An O atom (neighbours Zn at 1.85 Å (which has 3 O), Zn at 1.99 Å (4 O), In at 2.25 Å (6 O); 3.67 Å from the defect) at interstitial H (charge -1; as H on metal; nearest metals In at 1.8 Å, In at 2.5 Å, In at 2.9 Å, In at 3.2 Å and Zn at 3.3 Å) in amorphous In-Ga-Zn oxide (In:Ga:Zn = 2:1:3) was studied in r2SCAN (remark: not checked against measurements; a learned potential made the glass; usually not the lowest form at this charge; without the cell's charged background, about 0.2 eV higher per unit of positive charge; with the core hole its sign may differ), where its initial-state O 1s core-level binding energy shift relative to the O average in the defect-free film equals -0.14 eV and its initial-state O 1s core-level shift (CLS) from the same atom's binding energy in the pristine structure equals -0.73 eV.
Within r2SCAN, an O atom (bonded to 2 In and 1 Ga; 3.22 Å from the defect) at an O vacancy (charge +2; the missing O was bonded to 4 In; nearest metals In at 2.1 Å, In at 2.5 Å, In at 2.6 Å, In at 2.7 Å and Zn at 3.6 Å) in amorphous In-Ga-Zn oxide (In:Ga:Zn = 2:1:1) (remark: not checked against measurements; a learned potential made the glass; without the cell's charged background, about 0.2 eV higher per unit of positive charge; with the core hole its sign may differ) is found to have an initial-state O 1s core-level binding energy shift relative to the O average in the defect-free film of 0.27 eV and an initial-state O 1s core-level shift (CLS) from the same atom's binding energy in the pristine structure of 0.32 eV.